Relaxed structures from a DFT study of C on Si's site near the interface of SiO2 on Si3N4

They can include metastable forms and reference structures, such as a clean host or a free molecule. Learned potentials proposed many of the starting structures, and made any amorphous part.

A periodic cell (CH11N81O75Si96, charge -2), relaxed in r2SCAN:
264
Lattice="11.3 0 0 0 11.3 0 0.0291 0.0511 25.4063" pbc="T T T"
O 6.399 10.207 0.17
N 1.919 6.489 0.273
Si 6.943 8.683 0.281
Si 3.222 9.789 0.286
O 9.009 5.919 0.358
N 10.787 7.847 0.407
O 10.474 10.601 0.358
Si 9.509 2.192 0.71
Si 1.071 2.134 0.814
N 1.696 9.279 0.832
O 5.086 6.059 0.855
N 4.24 8.475 0.853
N 3.798 11.189 1.047
O 10.877 2.878 1.108
Si 3.397 3.89 1.127
Si 6.124 4.841 1.065
N 8.199 3.077 1.283
Si 5.52 10.959 1.271
O 2.6 2.509 1.374
Si 10.043 6.62 1.389
N 6.214 1.114 1.575
N 5.028 3.574 1.58
N 9.172 0.815 1.875
N 11.247 5.52 1.939
Si 1.567 6.135 1.906
N 6.678 8.047 1.87
Si 10.648 11.191 1.899
Si 7.71 1.595 2.126
N 0.696 0.964 2.161
N 2.722 4.947 2.272
N 7.116 5.308 2.417
Si 5.077 8.51 2.414
Si 1.323 9.211 2.537
Si 5.445 2.249 2.64
Si 8.016 3.902 2.786
N 11.018 9.803 2.842
N 5.224 10.151 2.812
Si 3.743 11.091 2.837
Si 7.425 6.944 2.95
N 9.184 7.1 2.885
H 10.293 9.099 2.938
N 1.508 7.555 3.03
N 6.988 2.606 3.418
Si 11.01 4.593 3.375
H 3.624 7.015 3.485
N 2.402 10.208 3.465
N 4.256 1.345 3.56
Si 0.737 1.702 3.75
N 0.927 3.437 3.694
N 9.503 3.85 3.682
N 4.447 7.554 3.705
Si 2.425 4.258 3.802
H 9.735 1.779 4.033
N 10.511 1.294 4.45
Si 9.701 6.699 4.522
N 11.204 5.976 4.591
N 6.871 7.377 4.587
N 2.476 5.694 4.678
Si 1.373 6.922 4.682
N 1.969 1.153 4.883
N 3.462 3.545 4.967
Si 3.526 1.882 5.076
N 8.485 5.537 5.119
Si 1.92 10.728 5.064
H 7.418 2.475 5.2
Si 5.285 7.225 5.165
Si 9.082 3.99 5.417
N 0.368 10.4 5.66
Si 10.339 0.316 5.783
N 9.319 7.762 5.838
N 8.111 2.686 5.931
Si 3.337 5.003 5.929
Si 7.836 6.833 5.924
N 4.9 5.678 6.01
N 1.883 7.695 6.185
N 3.117 10.137 6.181
H 5.612 10.712 6.233
H 10.964 4.888 6.314
N 8.978 10.669 6.269
N 4.22 1.534 6.632
N 10.252 4.225 6.6
N 5.108 8.289 6.559
Si 3.385 8.529 6.777
Si 9.353 9.07 6.885
Si 4.363 11.119 6.872
N 10.787 0.833 7.329
N 2.297 5.162 7.336
Si 5.834 5.263 7.416
N 7.043 6.551 7.396
Si 0.411 10.627 7.367
Si 7.528 2.466 7.53
N 6.12 3.539 7.604
Si 1.85 6.787 7.714
N 7.75 9.149 7.746
Si 8.057 10.885 7.753
N 6.86 0.84 7.871
Si 6.37 8.137 7.857
N 10.811 9.272 7.938
Si 4.725 2.546 8.038
N 1.681 0.175 8.144
N 0.65 3.118 8.248
Si 10.314 3.744 8.206
N 3.196 7.674 8.297
Si 0.577 1.455 8.464
N 8.977 2.682 8.499
Si 2.004 4.043 8.602
N 4.313 10.785 8.583
N 4.94 5.534 8.832
N 3.337 3.102 8.856
N 0.609 6.947 8.92
Si 5.711 0.345 9.174
N 8.921 11.155 9.216
Si 0.292 8.605 9.298
Si 4.32 7.002 9.426
Si 2.693 10.927 9.399
N 10.254 4.841 9.531
N 5.641 8.132 9.466
Si 9.455 1.459 9.641
N 5.188 1.855 9.631
H 5.279 4.951 9.589
N 1.75 9.517 9.865
N 11.136 1.295 10.028
N 1.731 4.827 10.127
H 9.403 4.792 10.073
Si 0.264 5.729 10.166
N 6.473 10.636 10.29
Si 3.656 2.246 10.372
N 2.65 0.884 10.588
Si 8.053 11.175 10.684
Si 5.855 9.138 10.842
N 10.917 8.703 10.875
N 8.402 1.574 10.984
N 3.868 6.484 11.02
H 8.805 7.071 10.991
Si 2.932 4.998 11.323
Si 0.739 1.093 11.524
Si 1.174 9.276 11.464
N 3.693 3.462 11.676
Si 9.98 7.555 11.732
N 11.163 6.251 11.801
N 4.444 9.167 11.907
O 7.004 8.725 11.952
Si 3.741 7.63 12.301
N 0.924 10.727 12.279
N 8.634 10.764 12.269
N 2.024 8.024 12.403
Si 8.969 1.19 12.541
N 10.59 1.631 12.702
O 2.224 5.41 12.749
Si 1.141 6.614 12.905
O 5.59 4.691 12.98
Si 7.378 9.934 13.019
N 6.022 11.046 13.056
Si 4.46 3.518 13.258
N 9.588 8.155 13.299
Si 4.546 10.23 13.319
H 10.133 8.994 13.485
O 3.223 11.123 13.581
O 7.899 1.667 13.701
O 5.272 2.195 13.651
N 4.636 7.028 13.754
Si 1.637 10.792 13.805
Si 5.982 5.934 13.936
O 7.438 6.716 13.915
Si 6.401 1.126 13.991
Si 0.03 1.918 14.159
O 1.085 3.141 14.275
O 0.797 6.874 14.489
Si 8.395 7.925 14.509
O 3.527 3.759 14.621
O 0.86 0.601 14.662
N 7.527 9.415 14.67
O 1.442 9.451 14.688
N 4.801 9.518 14.907
Si 4.471 7.893 15.241
O 10.214 2.21 15.29
Si 2.187 3.302 15.448
O 6.154 5.154 15.367
Si 1.477 8.029 15.429
O 6.317 0.5 15.507
Si 6.228 10.159 15.651
O 2.993 7.615 15.809
O 9.118 7.728 15.948
O 2.391 1.884 16.283
O 5.564 7.386 16.365
O 1.519 4.371 16.534
Si 6.286 5.968 16.751
Si 10.224 1.988 16.868
O 10.472 5.756 16.897
O 0.786 8.227 16.878
O 8.722 1.555 17.216
Si 9.278 6.783 17.247
O 0.056 0.934 17.32
O 6.089 9.948 17.273
Si 1.666 0.888 17.396
O 7.787 6.12 17.36
Si 0.202 4.648 17.478
O 1.966 10.562 17.502
O 10.589 3.337 17.658
O 5.452 5.129 17.817
Si 1.211 9.228 18.096
O 4.638 2.798 18.489
Si 7.936 1.785 18.591
Si 5.79 10.765 18.649
O 6.798 0.693 18.732
O 7.239 3.248 18.655
O 9.643 7.519 18.663
O 11.096 9.694 18.747
O 4.343 0.165 18.845
O 2.219 1.56 18.774
Si 5.766 3.914 18.821
O 0.607 5.09 18.969
Si 3.769 1.642 19.228
O 2.081 8.351 19.187
Si 9.971 8.851 19.552
O 9.015 1.487 19.747
O 8.554 9.596 19.768
O 6.018 9.821 19.955
O 5.717 4.611 20.27
O 3.792 6.494 20.286
Si 2.484 7.452 20.506
Si 0.714 4.975 20.577
O 3.825 2.083 20.779
O 1.8 3.818 20.88
Si 7.365 9.826 20.863
O 1.273 6.459 20.986
O 10.589 8.748 21.062
Si 4.792 5.568 21.196
Si 8.941 0.98 21.281
O 10.613 4.559 21.337
O 7.644 11.302 21.526
O 10.223 0.06 21.62
Si 3.062 3.201 21.683
O 2.902 8.483 21.694
O 7.285 8.667 21.989
O 8.912 2.398 22.068
O 3.976 4.483 22.086
O 5.739 6.526 22.073
Si 10.85 9.964 22.143
O 1.135 10.286 22.315
Si 10.043 3.506 22.487
O 11.303 2.586 22.854
Si 6.822 7.392 22.906
Si 2.209 9.237 22.939
O 2.609 2.366 22.967
O 8.105 6.456 23.256
O 10.161 9.477 23.512
O 9.359 4.294 23.731
O 1.274 8.187 23.741
Si 1.259 2.405 23.849
O 3.248 9.853 24.032
O 3.676 6.736 24.133
Si 8.35 5.352 24.438
N 6.18 7.857 24.421
H 9.436 1.756 24.739
C 2.794 5.88 24.78
O 1.131 1.143 24.885
O 1.256 3.509 24.988
O 6.914 4.8 24.994
O 3.394 4.718 25.08
Si 10.018 9.277 25.11
Si 4.788 7.287 25.212
Si 1.132 7.995 25.328
O 8.512 8.848 25.372

A periodic cell (CH11N81O75Si96, charge -2), relaxed in r2SCAN:
264
Lattice="11.3 0 0 0 11.3 0 0.0291 0.0511 25.4063" pbc="T T T"
O 8.512 8.905 0.129
O 6.367 10.158 0.137
N 1.782 6.298 0.242
Si 6.95 8.639 0.285
Si 3.245 9.7 0.278
O 10.617 10.598 0.315
O 9.014 5.907 0.366
N 10.78 7.819 0.391
Si 9.647 2.232 0.665
O 4.974 5.946 0.675
N 4.277 8.413 0.816
N 1.73 9.125 0.832
O 11.097 2.927 0.925
Si 1.153 1.979 1.047
Si 6.121 4.87 1.009
N 3.775 11.145 1.048
N 8.327 3.091 1.248
Si 5.518 10.92 1.244
Si 3.472 3.92 1.26
Si 10.038 6.613 1.4
N 6.262 1.072 1.533
O 2.567 2.594 1.51
N 5.08 3.545 1.58
N 9.267 0.847 1.804
N 6.67 7.989 1.866
Si 10.646 11.122 1.886
Si 7.772 1.6 2.033
N 11.232 5.491 1.977
Si 1.545 6.129 1.962
N 0.702 0.879 2.232
N 2.741 4.981 2.339
N 7.11 5.294 2.385
Si 5.074 8.453 2.374
Si 1.335 9.156 2.53
Si 5.502 2.193 2.624
Si 8.042 3.901 2.752
N 11.013 9.743 2.822
N 5.236 10.105 2.788
Si 3.765 11.036 2.837
N 9.185 7.087 2.895
H 10.295 9.033 2.926
Si 7.422 6.924 2.957
N 1.506 7.522 3.064
N 7.05 2.574 3.346
Si 11.002 4.596 3.43
N 4.289 1.314 3.542
H 3.621 6.981 3.487
N 2.399 10.177 3.455
N 0.916 3.413 3.711
N 9.504 3.834 3.689
N 4.445 7.522 3.694
Si 0.736 1.685 3.846
Si 2.414 4.244 3.852
H 9.74 1.82 4.11
N 10.498 1.259 4.464
Si 9.69 6.691 4.536
N 11.195 5.968 4.619
N 6.866 7.359 4.587
N 2.453 5.666 4.73
Si 1.369 6.905 4.732
N 2.001 1.125 4.881
N 3.469 3.523 4.977
Si 3.563 1.859 5.072
N 8.471 5.523 5.112
Si 1.932 10.691 5.069
H 7.429 2.426 5.192
Si 5.279 7.213 5.166
Si 9.062 3.979 5.428
N 0.379 10.389 5.662
Si 10.337 0.285 5.812
N 9.313 7.744 5.849
N 8.114 2.654 5.918
Si 7.827 6.82 5.931
Si 3.344 4.982 5.965
N 4.901 5.665 6.014
H 5.625 10.697 6.141
N 1.879 7.685 6.209
N 3.129 10.113 6.172
H 10.919 4.909 6.344
N 8.982 10.638 6.277
N 4.25 1.51 6.613
N 10.231 4.213 6.609
N 5.112 8.274 6.56
Si 3.394 8.513 6.798
Si 4.402 11.09 6.839
Si 9.36 9.047 6.907
N 10.797 0.808 7.343
N 2.304 5.138 7.36
Si 5.84 5.244 7.422
N 7.043 6.534 7.402
Si 0.43 10.611 7.383
Si 7.525 2.437 7.524
N 6.126 3.525 7.572
Si 1.855 6.763 7.74
N 6.864 0.809 7.84
N 7.755 9.124 7.756
Si 8.061 10.862 7.764
Si 6.372 8.121 7.872
N 10.825 9.25 7.935
Si 4.734 2.532 8.03
N 1.69 0.163 8.169
N 0.646 3.092 8.241
Si 10.31 3.715 8.216
N 3.207 7.649 8.305
Si 0.57 1.43 8.509
N 8.967 2.658 8.492
N 4.349 10.742 8.533
Si 2.002 4.006 8.619
N 4.949 5.509 8.839
N 3.339 3.064 8.852
N 0.607 6.926 8.924
Si 5.713 0.328 9.155
N 8.911 11.139 9.229
Si 0.304 8.589 9.306
Si 4.327 6.976 9.44
Si 2.734 10.898 9.405
N 10.247 4.819 9.53
N 5.643 8.109 9.475
N 5.241 1.861 9.595
H 5.27 4.912 9.593
Si 9.434 1.449 9.66
N 1.757 9.495 9.868
N 11.104 1.302 10.054
N 1.721 4.804 10.129
H 9.39 4.787 10.063
Si 0.256 5.708 10.171
N 6.458 10.622 10.284
Si 3.703 2.201 10.372
N 2.834 0.789 10.587
Si 8.03 11.164 10.693
Si 5.835 9.131 10.847
N 10.904 8.697 10.864
N 8.357 1.568 10.982
N 3.856 6.468 11.021
H 8.79 7.068 10.988
Si 2.923 4.975 11.324
Si 1.15 9.299 11.47
Si 0.653 1.201 11.626
N 3.708 3.453 11.66
Si 9.967 7.554 11.725
N 11.147 6.244 11.795
N 4.421 9.157 11.902
O 6.98 8.725 11.96
Si 3.717 7.622 12.296
N 0.854 10.734 12.285
N 8.59 10.771 12.285
N 2.006 8.024 12.402
Si 8.892 1.201 12.558
N 10.49 1.66 12.737
O 2.209 5.405 12.74
Si 1.126 6.612 12.897
O 5.589 4.683 12.977
Si 7.333 9.94 13.026
N 5.977 11.047 13.058
Si 4.442 3.524 13.255
N 9.574 8.166 13.288
Si 4.5 10.229 13.312
H 10.116 9.01 13.464
O 3.181 11.116 13.583
O 7.828 1.68 13.715
O 5.212 2.19 13.683
N 4.619 7.019 13.747
Si 1.588 10.812 13.794
Si 5.976 5.938 13.92
O 7.428 6.726 13.891
Si 6.341 1.12 14.007
Si 11.306 1.954 14.152
O 1.051 3.187 14.275
O 0.765 6.875 14.478
Si 8.377 7.937 14.493
O 3.504 3.801 14.608
O 0.826 0.63 14.664
N 7.492 9.416 14.672
O 1.396 9.467 14.681
N 4.766 9.512 14.903
Si 4.437 7.886 15.229
O 10.209 2.266 15.303
Si 2.165 3.34 15.432
O 6.171 5.167 15.351
Si 1.441 8.042 15.407
O 6.27 0.489 15.52
Si 6.189 10.147 15.655
O 2.954 7.615 15.787
O 9.091 7.748 15.938
O 2.381 1.924 16.27
O 5.526 7.385 16.361
O 1.5 4.406 16.526
Si 6.271 5.979 16.736
Si 10.224 2.019 16.872
O 10.428 5.77 16.873
O 0.753 8.249 16.858
O 8.726 1.56 17.205
Si 9.251 6.811 17.24
O 0.056 0.967 17.328
O 6.06 9.938 17.283
Si 1.666 0.917 17.374
O 7.757 6.156 17.374
Si 0.176 4.682 17.453
O 1.963 10.591 17.461
O 10.583 3.363 17.682
O 5.435 5.105 17.77
Si 1.209 9.258 18.056
O 4.659 2.793 18.497
Si 7.943 1.78 18.58
O 7.253 3.246 18.65
O 6.807 0.688 18.724
O 9.633 7.553 18.652
O 11.109 9.72 18.745
Si 5.792 10.762 18.66
O 2.232 1.57 18.76
Si 5.783 3.922 18.797
O 4.349 0.166 18.884
O 0.585 5.173 18.929
O 2.107 8.385 19.12
Si 3.775 1.648 19.227
Si 9.979 8.879 19.543
O 9.038 1.485 19.727
O 8.574 9.646 19.769
O 6.039 9.831 19.974
O 5.753 4.669 20.22
O 3.858 6.604 20.221
Si 0.729 5.056 20.525
Si 2.524 7.521 20.45
O 3.812 2.127 20.778
O 1.812 3.888 20.812
O 1.322 6.515 20.943
Si 7.39 9.866 20.872
Si 4.864 5.684 21.125
O 10.589 8.763 21.058
Si 8.973 0.997 21.263
O 10.633 4.625 21.305
O 7.658 0.053 21.522
O 10.24 0.076 21.65
Si 3.119 3.343 21.591
O 2.889 8.58 21.615
O 8.962 2.435 22.027
O 4.019 4.613 22
O 5.88 6.587 21.966
O 7.352 8.74 22.028
Si 10.849 9.958 22.16
Si 10.034 3.587 22.439
O 1.12 10.258 22.395
O 11.306 2.717 22.921
Si 6.886 7.433 22.899
Si 2.225 9.174 22.95
O 2.676 2.668 22.975
O 8.18 6.49 23.237
O 10.104 9.465 23.512
O 9.362 4.318 23.716
O 1.226 8.129 23.702
Si 1.328 2.886 23.778
O 3.699 7.044 23.859
O 3.195 9.888 24.047
O 1.153 4.567 24.216
Si 8.363 5.385 24.419
N 6.274 7.781 24.444
H 9.575 1.79 24.7
O 1.393 1.713 24.886
C 2.049 5.21 24.944
O 6.95 4.778 24.972
Si 4.703 7.25 25.018
O 3.132 4.472 25.14
Si 10.037 9.272 25.111
Si 1.123 7.883 25.274

A periodic cell (CH11N81O75Si96, charge -2), relaxed in r2SCAN:
264
Lattice="11.3 0 0 0 11.3 0 0.0291 0.0511 25.4063" pbc="T T T"
O 8.502 8.811 -0.001
O 6.402 10.21 0.149
O 9.026 5.915 0.331
N 1.938 6.514 0.315
Si 6.957 8.691 0.271
Si 3.238 9.803 0.274
N 10.807 7.844 0.412
O 10.516 10.595 0.356
Si 9.613 2.252 0.679
O 5.079 6.052 0.824
N 4.247 8.483 0.844
N 1.714 9.298 0.843
Si 1.078 1.963 0.924
O 11.037 2.923 1.01
N 3.809 11.21 1.035
Si 6.144 4.854 1.051
O 2.539 2.59 1.222
Si 3.415 3.921 1.157
Si 5.54 10.983 1.248
N 8.297 3.121 1.267
Si 10.046 6.608 1.375
N 6.26 1.134 1.532
N 5.037 3.579 1.56
N 9.241 0.869 1.85
N 11.252 5.512 1.944
N 6.681 8.046 1.854
Si 10.634 11.155 1.913
Si 1.55 6.134 1.953
Si 7.762 1.635 2.07
N 0.717 0.897 2.209
N 2.731 4.958 2.293
N 7.127 5.317 2.403
Si 5.096 8.525 2.414
Si 5.483 2.251 2.616
Si 1.343 9.216 2.552
Si 8.053 3.927 2.779
N 11.021 9.776 2.849
N 5.251 10.173 2.788
Si 3.766 11.097 2.831
Si 7.436 6.953 2.948
N 9.196 7.1 2.871
N 1.526 7.555 3.04
H 10.312 9.057 2.959
N 7.024 2.622 3.368
Si 11.028 4.596 3.396
N 4.264 1.372 3.517
H 3.601 7.094 3.5
N 2.428 10.212 3.463
N 0.949 3.425 3.685
N 9.529 3.849 3.686
N 4.463 7.576 3.702
Si 0.754 1.696 3.811
Si 2.441 4.261 3.83
H 9.758 1.816 4.099
N 10.526 1.276 4.462
Si 9.711 6.702 4.517
N 11.218 5.979 4.586
N 6.883 7.388 4.574
N 2.486 5.695 4.692
Si 1.387 6.924 4.714
N 2.009 1.149 4.88
N 3.487 3.551 4.969
Si 3.564 1.888 5.075
N 8.488 5.54 5.095
Si 1.952 10.721 5.083
H 7.448 2.46 5.193
Si 5.299 7.238 5.17
Si 9.091 4.001 5.429
N 0.403 10.405 5.668
Si 10.365 0.304 5.813
N 9.338 7.76 5.828
N 8.143 2.675 5.915
Si 3.359 5.009 5.947
Si 7.85 6.841 5.918
N 4.918 5.689 6
H 5.643 10.721 6.103
N 1.9 7.695 6.196
N 3.148 10.13 6.172
N 9.007 10.652 6.269
H 10.947 4.933 6.354
N 4.268 1.526 6.601
N 10.249 4.248 6.616
N 5.132 8.297 6.558
Si 3.411 8.53 6.798
Si 4.43 11.106 6.825
Si 9.386 9.061 6.897
N 10.816 0.821 7.348
N 2.319 5.148 7.34
Si 5.859 5.258 7.407
N 7.061 6.55 7.383
Si 0.449 10.626 7.392
Si 7.546 2.451 7.518
N 6.144 3.539 7.551
Si 1.871 6.773 7.731
N 7.778 9.135 7.742
N 6.885 0.819 7.824
Si 8.084 10.875 7.758
Si 6.392 8.136 7.869
N 10.844 9.258 7.931
Si 4.754 2.548 8.023
N 1.707 0.176 8.181
N 0.663 3.104 8.234
Si 10.328 3.728 8.219
N 3.224 7.656 8.296
Si 0.584 1.443 8.521
N 8.983 2.671 8.49
N 4.378 10.748 8.513
Si 2.023 4.015 8.609
N 3.357 3.069 8.846
N 4.967 5.52 8.823
N 0.622 6.932 8.912
Si 5.733 0.339 9.146
N 8.925 11.149 9.227
Si 0.322 8.595 9.304
Si 4.345 6.983 9.435
Si 2.764 10.9 9.406
N 10.263 4.831 9.533
N 5.661 8.116 9.468
N 5.274 1.88 9.578
H 5.285 4.918 9.574
Si 9.446 1.461 9.662
N 1.775 9.497 9.866
N 11.112 1.325 10.06
N 1.745 4.817 10.116
H 9.424 4.768 10.091
Si 0.277 5.717 10.167
N 6.471 10.629 10.277
Si 3.733 2.199 10.368
N 2.915 0.767 10.59
Si 8.042 11.17 10.691
Si 5.849 9.137 10.844
N 10.919 8.697 10.859
N 8.362 1.574 10.978
N 3.876 6.469 11.014
H 8.809 7.064 10.978
Si 2.942 4.975 11.319
Si 1.162 9.31 11.47
Si 0.651 1.248 11.653
N 3.722 3.452 11.656
Si 9.982 7.554 11.72
N 11.167 6.248 11.791
N 4.436 9.153 11.897
O 6.996 8.726 11.952
Si 3.731 7.62 12.294
N 0.852 10.737 12.288
N 8.595 10.78 12.286
N 2.022 8.028 12.403
Si 8.886 1.211 12.56
N 10.479 1.677 12.748
O 2.226 5.406 12.734
Si 1.144 6.614 12.898
O 5.584 4.665 12.996
Si 7.344 9.936 13.025
N 5.984 11.04 13.057
Si 4.429 3.51 13.265
N 9.575 8.156 13.283
Si 4.504 10.224 13.307
H 10.12 8.997 13.47
O 3.181 11.101 13.587
O 7.815 1.693 13.707
O 5.192 2.171 13.69
N 4.624 7.012 13.748
Si 1.584 10.808 13.797
Si 5.971 5.921 13.935
O 7.427 6.705 13.903
Si 6.337 1.115 14.005
Si 11.297 1.955 14.167
O 1.022 3.2 14.326
O 0.779 6.873 14.479
Si 8.381 7.919 14.492
O 3.489 3.779 14.62
O 0.827 0.631 14.664
N 7.501 9.403 14.67
O 1.387 9.468 14.699
N 4.773 9.503 14.895
Si 4.444 7.881 15.229
O 10.186 2.233 15.314
O 6.148 5.152 15.372
Si 1.447 8.039 15.417
O 6.279 0.48 15.517
Si 2.157 3.326 15.465
Si 6.193 10.138 15.645
O 2.963 7.615 15.792
O 9.104 7.717 15.931
O 2.367 1.9 16.291
O 5.529 7.378 16.366
O 1.518 4.389 16.578
Si 6.264 5.97 16.752
Si 10.21 1.997 16.883
O 10.442 5.742 16.893
O 0.771 8.221 16.88
O 8.704 1.558 17.215
Si 9.257 6.779 17.234
O 0.036 0.932 17.332
O 6.048 9.928 17.271
Si 1.646 0.895 17.395
O 7.761 6.132 17.367
Si 0.183 4.656 17.497
O 1.951 10.566 17.499
O 10.588 3.333 17.695
O 5.436 5.122 17.818
Si 1.197 9.232 18.085
O 4.622 2.792 18.494
Si 7.914 1.768 18.585
O 9.624 7.522 18.649
Si 5.759 10.754 18.639
O 6.777 0.674 18.72
O 7.221 3.233 18.666
O 11.085 9.696 18.75
O 2.201 1.557 18.78
Si 5.752 3.906 18.818
O 4.321 0.162 18.863
O 0.563 5.139 18.984
Si 3.748 1.642 19.236
O 2.067 8.363 19.191
Si 9.952 8.849 19.535
O 8.996 1.452 19.734
O 8.538 9.598 19.756
O 5.992 9.8 19.943
O 5.71 4.616 20.267
O 3.79 6.513 20.275
Si 2.473 7.457 20.495
Si 0.694 4.987 20.587
O 3.812 2.095 20.786
O 1.797 3.835 20.841
Si 7.342 9.825 20.839
O 1.272 6.468 21.005
O 10.562 8.737 21.054
Si 4.78 5.572 21.177
Si 8.894 0.978 21.272
O 10.596 4.553 21.34
O 7.594 11.296 21.516
O 10.157 11.334 21.628
Si 3.041 3.219 21.677
O 2.903 8.485 21.696
O 8.821 2.409 22.031
O 7.283 8.661 21.971
O 3.958 4.507 22.082
O 5.716 6.524 22.087
Si 10.819 9.956 22.123
O 1.106 10.277 22.314
Si 10.018 3.466 22.453
O 11.197 2.407 22.731
Si 6.829 7.386 22.876
Si 2.201 9.252 22.919
O 2.564 2.417 22.966
O 8.106 6.456 23.25
O 10.167 9.453 23.514
Si 1.151 2.725 23.732
O 9.309 4.241 23.708
O 1.305 8.184 23.754
O 3.241 9.865 24.026
O 3.638 6.722 24.173
O 0.985 4.167 24.28
Si 8.363 5.334 24.411
N 6.193 7.866 24.402
H 9.521 1.787 24.726
O 1.125 1.458 24.83
O 6.918 4.805 24.989
C 2.874 5.953 24.957
O 3.31 4.744 25.102
Si 10.034 9.272 25.103
Si 4.822 7.314 25.207
Si 1.14 8.033 25.333
